Computed values

Ho3CuGeS7 [#173]; DFT (r2SCAN); nearest neighbours (Ge–S) 2.20 Å; nearest neighbours (Cu–S) 2.22 Å; nearest neighbours (Ho–S) 2.72 Å
CrMn2SnN [P4/mmm]; DFT (r2SCAN); nearest neighbours (Mn–N) 2.05 Å; nearest neighbours (Cr–N) 2.07 Å; nearest neighbours (Cr–Sn) 2.90 Å
NaYPuBr6 [#163]; r2SCAN+U; nearest neighbours (Y–Br) 2.81 Å; nearest neighbours (Pu–Br) 3.01 Å; nearest neighbours (Na–Br) 3.03 Å
MoPd12Sn3 [P4/mmm]; DFT (r2SCAN); nearest neighbours (Mo–Pd) 2.74 Å; nearest neighbours (Pd–Pd) 2.74 Å; nearest neighbours (Pd–Sn) 2.80 Å
LaRhGa2Si [#44]; DFT (r2SCAN); nearest neighbours (Rh–Si) 2.44 Å; nearest neighbours (Ga–Si) 2.50 Å; nearest neighbours (Ga–Ga) 2.52 Å; nearest neighbours (La–Ga) 3.21 Å
Na2ZnSi [Cmcm]; DFT (r2SCAN); nearest neighbours (Zn–Si) 2.35 Å; nearest neighbours (Na–Si) 3.10 Å
CsCeSeF2 [#63]; r2SCAN+rVV10; nearest neighbours (Ce–F) 2.21 Å; nearest neighbours (Cs–F) 3.01 Å; nearest neighbours (Ce–Se) 3.04 Å
La2Ni3PdGe4 [#115]; DFT (r2SCAN); nearest neighbours (Ni–Ge) 2.42 Å; nearest neighbours (Pd–Ge) 2.50 Å; nearest neighbours (La–Ge) 3.20 Å